Calculations on antifluorite Li2Se [Fm-3m, cubic] with PBE+D3 yield a calculated E_gap of 3.0 eV.
Calculations on a sheet of AlBN2 with PBE+D3 yield a calculated E_gap of 3.9 eV.
Calculations on ordered Na0.5Li0.5Ta0.5Nb0.5O3 [R3, rhombohedral] with HSE06@PBE yield a calculated E_gap of 5.2 eV.
With PBE0@PBE, we obtain for the (11-20) surface plane of ordered Mg0.5Zn0.5Te [P3m1, trigonal] (11.2 Å film) a calculated E_gap of 3.5 eV.
Calculations on SrCa3Al6O13 [R3m] with PBE yield a calculated E_gap of 3.8 eV.
With rSCAN, we obtain for the (110) surface plane of ordered K0.5Na0.5H [P4/mmm, tetragonal] (12.8 Å film) a calculated E_gap of 3.1 eV.
Calculations on rhombohedral LiNbO3 [R3c, rhombohedral] with HSE06 yield a calculated E_gap of 4.9 eV. In experiments on it, the optical gap is 3.78 eV.
With PBE, we obtain for the (11-20) surface plane of AsLi3 [P6/mmm, hexagonal] (6.8 Å film) a calculated E_gap of 0.7 eV.